monoclinic Cr11 Cs2 Rb8 Te16 (space group Cm) by r²SCAN -> formation energy -0.73 eV atom⁻¹
trigonal Be12 Bi28 Ta5 (space group P3m1) by r²SCAN -> formation energy 0.01 eV atom⁻¹
Ti3Ni20P6 (space group R3m) by r²SCAN -> formation energy -0.49 eV atom⁻¹
orthorhombic Co1 Fe1 Ni2 (space group Cmcm) by r²SCAN -> formation energy -0.09 eV atom⁻¹
KMoO3 (space group Pm-3m) by r2SCAN+rVV10 -> formation energy -2.29 eV atom⁻¹
monoclinic Bi1 K1 O6 Sr1 Te1 (space group Pc) by r²SCAN -> formation energy -1.80 eV atom⁻¹
chalcopyrite ZnGeAs2 (space group I-42d) by r²SCAN -> formation energy -0.23 eV atom⁻¹ [observed: formation enthalpy = -73.2 kJ/mol]
cubic Al1 N6 P3 (space group Ia-3) by r²SCAN -> formation energy -0.23 eV atom⁻¹
orthorhombic Al1 Ir1 Se3 (space group Pnma) by r2SCAN+rVV10 -> formation energy -0.64 eV atom⁻¹
tetragonal Cu2 Rb2 S4 Ti1 (space group P42/mcm) by HSE06 -> formation energy -1.20 eV atom⁻¹
cubic Cs2 O6 Pa1 U1 (space group Fm-3m) by r²SCAN -> formation energy -3.20 eV atom⁻¹
orthorhombic B6 Ca1 Co2 (space group Immm) by r²SCAN -> formation energy -0.35 eV atom⁻¹
trigonal Ge4 O9 Sr1 (space group P321) by HSE06 -> formation energy -1.96 eV atom⁻¹
monoclinic Be11 S12 Zn2 (space group C2) by r²SCAN -> formation energy -1.11 eV atom⁻¹
CsAu3 (space group R-3m) by r2SCAN+rVV10 -> formation energy -0.21 eV atom⁻¹
cubic C1 Hf3 In1 (space group Pm-3m) by r2SCAN+rVV10 -> formation energy -0.57 eV atom⁻¹
KInBi (space group P4/nmm) by r2SCAN+rVV10 -> formation energy -0.36 eV atom⁻¹
tetragonal As1 La1 Rh1 (space group I41md) by r²SCAN -> formation energy -1.28 eV atom⁻¹
rhombohedral Mo2 Nb2 O12 Rb1 Tl1 (space group R3m) by r²SCAN -> formation energy -2.26 eV atom⁻¹
In2SnS (space group I-42d) by HSE06 -> formation energy -0.25 eV atom⁻¹
rhombohedral C1 O3 Pb1 (space group R32) by rev-vdW-DF2 -> formation energy -1.44 eV atom⁻¹ [observed: C1 O3 Pb1 (orthorhombic, Pnma): formation enthalpy = -699.1 kJ/mol (298 K)]
monoclinic Ga3 Ni8 Ti1 (space group Pm) by r²SCAN -> formation energy -0.36 eV atom⁻¹
tetragonal Ca1 In2 Nb1 Zr2 (space group P4/mmm) by PBEsol -> formation energy -0.27 eV atom⁻¹
Si16BC14N (space group Pmm2) by r²SCAN -> formation energy -0.30 eV atom⁻¹
orthorhombic As4 Ba3 Pt4 (space group Immm) by r²SCAN -> formation energy -1.00 eV atom⁻¹
hexagonal Au1 La1 O2 (space group P63/mmc) by r²SCAN -> formation energy -2.37 eV atom⁻¹
LaIr2B2 (space group Fddd) by SCAN -> formation energy -0.87 eV atom⁻¹
cubic Hf3 N4 Ti1 (space group Pm-3m) by r²SCAN -> formation energy -1.88 eV atom⁻¹
triclinic O11 V2 W2 (space group P-1) by r²SCAN -> formation energy -2.37 eV atom⁻¹
cubic Ac1 N1 (space group Fm-3m) by HSE06 -> formation energy -1.10 eV atom⁻¹
HfTi2Nb3 (space group C2/m) by PBEsol -> formation energy 0.05 eV atom⁻¹
cubic Be3 N4 W1 (space group P-43m) by HSE06 -> formation energy -0.82 eV atom⁻¹